Calculated properties

transition-state theory on rev-vdW-DF2//r2SCAN+rVV10 run on SiO₂(101) surface (α-cristobalite) bearing 4.9 OH/nm² as single silanols, reaction O-Co(EtCp)* + H2O → O-Co(OH)* + EtCpH (co-reactant's ligand exchange; following O-H* + Co(EtCp)2 → O-Co(EtCp)* + EtCpH; the grafted Co is bonded to one O and one OH of the surface), surface cell area 1.63 nm² (remark: r2SCAN+rVV10 missed its lab check on barriers; a spin crossing wasn't calculated; its electronic state is in doubt; the products lie above the transition state) finished: common logarithm of the rate constant in s⁻¹ for the adsorbed reactant to cross the barrier at 100 °C = -5.4, common logarithm of the rate constant in s⁻¹ for the adsorbed reactant to cross the barrier at 200 °C = -1.4, common logarithm of the rate constant in s⁻¹ for the adsorbed reactant to cross the barrier at 300 °C = 1.2, common logarithm of the rate constant in s⁻¹ for the adsorbed reactant to cross the barrier at 400 °C = 3.0